PBEsol run on Hf3Si2 (P4/mbm), Pb substituting for Hf (6-fold site), 1 in 18 finished: substitutional energy = 3.7 eV
r2SCAN run on cubic Y₃Ni₆Al₂ (Im3̄m), Zr substitutional on Y (Zr(Y)), 1 out of 12 finished: substitutional energy = 0.0 eV
HSE06 run on orthorhombic Ti₄Ru₃Cu (Pmmm), Ta substitutional on Ti (Ta(Ti)) (next to 4 Cu and 4 Ru), 1 out of 16 finished: substitutional energy = 0.4 eV
PBEsol run on rhombohedral MgHg₂Zn₂Te₅ (R3m), Sb substitutional on Hg (Sb(Hg)) (site 1 of 2), 1 out of 8 finished: substitutional energy = 1.7 eV